When interstitial oxygen near the SiO₂-on-Si₀.₇₅Ge₀.₂₅(110) interface, Si₀.₇₅Ge₀.₂₅ strained to Si (0.3 Å from interface 1 inside Si₀.₇₅Ge₀.₂₅, charge-dependent bonding: 2 Si at 0, 2 Si at -2) is calculated with TASK (remark: one site in one model; its rebonding leaves an atom further out short of a bond; the same calculation in HSE06 missed its lab check), the effective correlation energy U for defect charge q = -1 is -3.28 eV.